DFT results

DFT (r2SCAN) predicts that Ga<sub>4</sub>La<sub>2</sub>NiSn<sub>2</sub> in I4/mmm has a mean Bader atomic volume of lanthanum of 22.7 Å3, a mean Bader atomic volume of nickel of 15.3 Å3, a mean Bader atomic volume of gallium of 20.7 Å3 and a mean Bader atomic volume of tin of 25.7 Å3.

DFT (r2SCAN) gives FeSn<sub>3</sub>Sr in I4mm a mean Bader atomic volume of strontium of 20.6 Å3, a mean Bader atomic volume of iron of 17.4 Å3 and a mean Bader atomic volume of tin of 30.5 Å3.

DFT (r2SCAN) gives La4Rh7As6 in Im-3m a mean Bader atomic volume of lanthanum of 19.2 Å3, a mean Bader atomic volume of rhodium of 18.1 Å3 and a mean Bader atomic volume of arsenic of 19.5 Å3.

DFT (r2SCAN) predicts that GeV4Se8 in Imm2 has a mean Bader atomic volume of germanium of 17.8 Å3, a mean Bader atomic volume of vanadium of 10.6 Å3 and a mean Bader atomic volume of selenium of 27.6 Å3.

DFT (r2SCAN) predicts that HfRhScZn in P4mm has a mean Bader atomic volume of scandium of 11.3 Å3, a mean Bader atomic volume of hafnium of 14.5 Å3, a mean Bader atomic volume of rhodium of 23.7 Å3 and a mean Bader atomic volume of zinc of 20.7 Å3.

r2SCAN+rVV10 gives Cl<sub>6</sub>IrMg in C2 a mean Bader atomic volume of magnesium of 5.4 Å3, a mean Bader atomic volume of iridium of 14.0 Å3 and a mean Bader atomic volume of chlorine of 27.2 Å3.

DFT (r2SCAN) gives Al<sub>6</sub>HfSc<sub>2</sub> in P6/mmm a mean Bader atomic volume of scandium of 12.1 Å3, a mean Bader atomic volume of hafnium of 16.9 Å3 and a mean Bader atomic volume of aluminum of 20.0 Å3.

DFT (r2SCAN) predicts that PdSi<sub>2</sub>Sr<sub>2</sub> in C2/m has a mean Bader atomic volume of strontium of 20.2 Å3, a mean Bader atomic volume of palladium of 27.3 Å3 and a mean Bader atomic volume of silicon of 28.9 Å3.

DFT (r2SCAN) predicts that Cl<sub>2</sub>MgO<sub>8</sub> in P2<sub>1</sub>/c has a mean Bader atomic volume of magnesium of 4.8 Å3, a mean Bader atomic volume of chlorine of 5.2 Å3 and a mean Bader atomic volume of oxygen of 15.5 Å3.

DFT (r2SCAN) predicts that PPtS<sub>2</sub>Y<sub>4</sub> in P2/m has a mean Bader atomic volume of yttrium of 15.1 Å3, a mean Bader atomic volume of platinum of 33.1 Å3, a mean Bader atomic volume of phosphorus of 30.4 Å3 and a mean Bader atomic volume of sulfur of 28.2 Å3.

DFT (r2SCAN) gives CaCs<sub>2</sub>F<sub>6</sub>Sr in P4/mmm a mean Bader atomic volume of cesium of 34.9 Å3, a mean Bader atomic volume of strontium of 16.0 Å3, a mean Bader atomic volume of calcium of 11.8 Å3 and a mean Bader atomic volume of fluorine of 17.2 Å3.

r2SCAN+U gives BaLaMnO<sub>6</sub>Sn in Cm a mean Bader atomic volume of barium of 20.7 Å3, a mean Bader atomic volume of lanthanum of 18.6 Å3, a mean Bader atomic volume of manganese of 7.9 Å3, a mean Bader atomic volume of tin of 9.6 Å3 and a mean Bader atomic volume of oxygen of 12.7 Å3.

r2SCAN+U gives CuNi<sub>2</sub>O<sub>8</sub>P<sub>2</sub> in P2<sub>1</sub>/c a mean Bader atomic volume of copper of 10.2 Å3, a mean Bader atomic volume of nickel of 9.7 Å3, a mean Bader atomic volume of phosphorus of 2.7 Å3 and a mean Bader atomic volume of oxygen of 13.3 Å3.

DFT (r2SCAN) gives Fr2KLaF6 in Fm-3m a mean Bader atomic volume of francium of 42.4 Å3, a mean Bader atomic volume of potassium of 18.4 Å3, a mean Bader atomic volume of lanthanum of 18.4 Å3 and a mean Bader atomic volume of fluorine of 18.5 Å3.

DFT (r2SCAN) predicts that La<sub>11</sub>Ni<sub>4</sub>Zn<sub>9</sub> in Cmmm has a mean Bader atomic volume of lanthanum of 24.5 Å3, a mean Bader atomic volume of nickel of 19.8 Å3 and a mean Bader atomic volume of zinc of 25.2 Å3.

DFT (r2SCAN) gives Fe<sub>3</sub>Pt<sub>2</sub> in I4/mmm a mean Bader atomic volume of iron of 10.9 Å3 and a mean Bader atomic volume of platinum of 17.8 Å3.

r2SCAN+rVV10 predicts that C<sub>2</sub>H<sub>5</sub>Cl<sub>5</sub>GaP<sub>5</sub> in P2<sub>1</sub>/c has a mean Bader atomic volume of gallium of 10.7 Å3, a mean Bader atomic volume of carbon of 10.7 Å3, a mean Bader atomic volume of phosphorus of 22.2 Å3, a mean Bader atomic volume of hydrogen of 6.5 Å3 and a mean Bader atomic volume of chlorine of 32.2 Å3.

r2SCAN+rVV10 predicts that BaMnP<sub>2</sub>Se<sub>8</sub> in P-3 has a mean Bader atomic volume of barium of 27.3 Å3, a mean Bader atomic volume of manganese of 10.6 Å3, a mean Bader atomic volume of phosphorus of 15.3 Å3 and a mean Bader atomic volume of selenium of 28.2 Å3.

r2SCAN+U gives B<sub>6</sub>CrO<sub>18</sub>Sr<sub>6</sub>Y in R-3 a mean Bader atomic volume of strontium of 16.3 Å3, a mean Bader atomic volume of yttrium of 12.3 Å3, a mean Bader atomic volume of chromium of 7.8 Å3, a mean Bader atomic volume of boron of 1.5 Å3 and a mean Bader atomic volume of oxygen of 14.8 Å3.

r2SCAN+rVV10 predicts that GdS<sub>3</sub>Tl<sub>3</sub> in P2<sub>1</sub>/m has a mean Bader atomic volume of thallium of 33.7 Å3, a mean Bader atomic volume of gadolinium of 16.6 Å3 and a mean Bader atomic volume of sulfur of 27.9 Å3.

DFT (r2SCAN) predicts that CRuV<sub>2</sub> in R-3m has a mean Bader atomic volume of vanadium of 8.7 Å3, a mean Bader atomic volume of ruthenium of 18.0 Å3 and a mean Bader atomic volume of carbon of 9.9 Å3.

DFT (r2SCAN) predicts that GeMg<sub>2</sub>Rh in P6<sub>3</sub>/mmc has a mean Bader atomic volume of magnesium of 6.6 Å3, a mean Bader atomic volume of rhodium of 33.1 Å3 and a mean Bader atomic volume of germanium of 22.9 Å3.

r2SCAN+U predicts that Li4MnSbO6 in C2 has a mean Bader atomic volume of lithium of 3.0 Å3, a mean Bader atomic volume of manganese of 7.7 Å3, a mean Bader atomic volume of antimony of 8.7 Å3 and a mean Bader atomic volume of oxygen of 13.9 Å3.

DFT (r2SCAN) gives CaPbSr in Pnma a mean Bader atomic volume of strontium of 24.3 Å3, a mean Bader atomic volume of calcium of 17.4 Å3 and a mean Bader atomic volume of lead of 65.5 Å3.

DFT (r2SCAN) gives HfN<sub>6</sub>Sc<sub>2</sub>Ti<sub>3</sub> in C2/m a mean Bader atomic volume of scandium of 8.4 Å3, a mean Bader atomic volume of hafnium of 10.6 Å3, a mean Bader atomic volume of titanium of 8.0 Å3 and a mean Bader atomic volume of nitrogen of 12.2 Å3.

DFT (r2SCAN) predicts that GeO<sub>4</sub>Si in I-4 has a mean Bader atomic volume of germanium of 7.7 Å3, a mean Bader atomic volume of silicon of 2.8 Å3 and a mean Bader atomic volume of oxygen of 18.9 Å3.

r2SCAN+rVV10 predicts that Cl<sub>6</sub>K<sub>3</sub>Sc in P2<sub>1</sub>/c has a mean Bader atomic volume of potassium of 21.1 Å3, a mean Bader atomic volume of scandium of 9.6 Å3 and a mean Bader atomic volume of chlorine of 32.9 Å3.

DFT (r2SCAN) gives Bi<sub>2</sub>Ti<sub>6</sub>Zn in P-62m a mean Bader atomic volume of titanium of 13.9 Å3, a mean Bader atomic volume of zinc of 22.1 Å3 and a mean Bader atomic volume of bismuth of 32.1 Å3.

DFT (r2SCAN) predicts that Fe<sub>4</sub>IrTa in F-43m has a mean Bader atomic volume of tantalum of 13.6 Å3, a mean Bader atomic volume of iron of 11.1 Å3 and a mean Bader atomic volume of iridium of 19.6 Å3.

r2SCAN+U gives NaFeCr2O8 in C2/m a mean Bader atomic volume of sodium of 8.7 Å3, a mean Bader atomic volume of iron of 7.5 Å3, a mean Bader atomic volume of chromium of 7.3 Å3 and a mean Bader atomic volume of oxygen of 16.1 Å3.

DFT (r2SCAN) gives FeMnNbTi in P4mm a mean Bader atomic volume of titanium of 9.9 Å3, a mean Bader atomic volume of niobium of 14.1 Å3, a mean Bader atomic volume of manganese of 15.1 Å3 and a mean Bader atomic volume of iron of 15.5 Å3.

DFT (r2SCAN) predicts that NbCoGa in P63/mmc has a mean Bader atomic volume of niobium of 14.2 Å3, a mean Bader atomic volume of cobalt of 13.7 Å3 and a mean Bader atomic volume of gallium of 14.8 Å3.